Simulation summary

At the PBEsol ΔSCF on HSE06 geometries level, a Si atom (bonded to 4 Si at 2.37 to 2.43 Å; 2.9 Å from the defect's centre; 2.1 Å into the Si from the interface) at interstitial H (charge -1; 1.0 Å into the Si from the interface) in a stack of Si4O5N2 on (001)-oriented Si (remark: atoms' shifts narrowly missed their lab check; one small model of the interface; a bond of the stack has broken; the frozen core made Si's shifts 12% too large in test molecules) shows a Si 2p BE shift (zero at the mean line inside defect-free Si) of -0.37 eV, an initial-state contribution to the Si 2p core-level shift relative to the mean line position inside the defect-free Si of -0.36 eV and a Si 2p BE shift due to core-hole screening, relative to the mean line inside the Si in the absence of the defect of -0.01 eV.
At the rev-vdW-DF2 level, an ordered monolayer of the phosphonic acid C4H11O3P (R-PO(OH)2 → RPO3H* + ½ H2, R = butyl) on bare (110)-oriented RuAl surface (Γ = 3.99 molecules nm⁻², 1/cell) (remark: not checked against measurements; r2SCAN+rVV10's magnetism here may be an artefact) shows a per-molecule reaction energy ΔE_r (from the uncoated surface and gaseous reactant, ΔE_r < 0 favorable) of -2.22 eV, a reaction energy per unit area relative to the uncoated surface and gas-phase molecules (negative = favorable) of -8.8 eV/nm² and a work function of the unfunctionalized surface of 4.95 eV.